Q: What does GGA-PBEsol give for a substitutional Mg impurity at the Ca site (Mg_Ca) in Ca1 P2 Ru2 (I4/mmm, No. 139) (1 in 5)?
A: The electronic density of states near the Fermi level (within about 0.4 eV) is 0.326 states/eV per atom.